Stillinger-Weber (force field) predicts that CdHg4SeS3Te (C222, No. 21) has a VRH shear modulus G of 21.57 GPa, a VRH-averaged elastic modulus E of 57.47 GPa, a maximum zone-centre vibrational frequency of the computational cell of 352.4 cm^-1, a mixing enthalpy with respect to I-4m2 CdHg4Se4Te and I-4m2 CdHg4S4Te of 0.103 meV atom⁻¹, a Poisson's ratio ν_H in the Hill approximation of 0.332 and a speed of sound (longitudinal, polycrystalline) of 3.394 km s⁻¹.
r²SCAN-L predicts that a neutral Nb vacancy in CaB2NbO6 (R-3) (40-atom cell) has an electronic DOS in a window of about ±0.4 eV centered on the Fermi energy of 0.294 states/eV per atom.